cubic trihafnium tetranitride, Cu replacing Hf, 1 out of 12 by MACE-MPA-0 (machine-learned potential) => substitutional energy 6.9 eV
CoAsS (cobalt arsenide sulfide) (Pmn2_1, #31), O replacing S, 1 out of 8 by r2SCAN+rVV10 (remark: doubtful: it includes the strain energy of another functional's geometry) => substitutional energy 0.0 eV
ordered BaMg2In0.5Ga1.5 (P-4m2, #115), Cd replacing Mg (site 2 of 3), 1 out of 16 by HSE06 (remark: doubtful: it includes the strain energy of another functional's geometry) => substitutional energy -0.1 eV
L12 Pt3Ag (Pm-3m), Mg substituting for Pt, 1 in 24 by MACE-MPA-0 (machine-learned potential) => substitutional energy -2.0 eV
magnesium scandium titanium sulfide MgScTiS4 (Imma, #74), Co replacing Ti, 1 out of 4 by PBEsol => substitutional energy 3.0 eV
Ag2CuSbS4 (I-42m, #121), P replacing S, 1 out of 16 by PBEsol => substitutional energy 0.9 eV
Sc4GeTe3 (Cmmm, #65), I replacing Te (site 2 of 2), 1 out of 12 by HSE06 (remark: doubtful: it includes the strain energy of another functional's geometry) => substitutional energy 1.5 eV
Ca4AuBi3 (P4/mmm), Ag substituting for Au, 1 in 4 by r2SCAN+SOC => substitutional energy 1.0 eV
yttrium copper selenide YCu3Se3 (R-3, #148), Mg replacing Cu, 1 out of 12 by PET-OMat-S (machine-learned potential) => substitutional energy -0.8 eV
pyrite-type GeN2, Cd replacing Ge, 1 out of 8 by HSE06 (remark: doubtful: it includes the strain energy of another functional's geometry) => substitutional energy 4.8 eV
AlB3P4 (R3m, #160), Sb replacing P (site 3 of 4), 1 out of 16 by r2SCAN+D3(BJ) (remark: doubtful: it includes the strain energy of another functional's geometry) => substitutional energy 2.5 eV
C40 chromium disilicide, W replacing Cr, 1 out of 9 by SevenNet-0 (machine-learned potential) => substitutional energy 0.2 eV
yttrium scandium indium nitride YSc2In3N6 (Pmmm, #47), P replacing N (next to 2 In and 4 Sc), 1 out of 12 by PBEsol => substitutional energy 2.1 eV
intermetallic AuAg2In (I-4m2, #119), Hg replacing In, 1 out of 8 by r2SCAN+D3(BJ) (remark: doubtful: it includes the strain energy of another functional's geometry) => substitutional energy 0.4 eV
titanium tungsten platinum silicide TiWPt2Si4 (P4/mmm, #123), vanadium replacing Ti, 1 out of 4 by PET-OMat-S (machine-learned potential) => substitutional energy 0.7 eV
Chevrel-phase Mo3S4, O replacing S (4-fold site), 1 out of 16 by r2SCAN => substitutional energy -0.7 eV